First-principles data

NbAu4 (I4/m), -2.4% uniaxial strain along [001]
functional: hybrid DFT (HSE06)
calculated bandgap: 0.00 eV

Sc2InAlN4 (Cmmm)
functional: DFT (r2SCAN)
calculated bandgap: 1.33 eV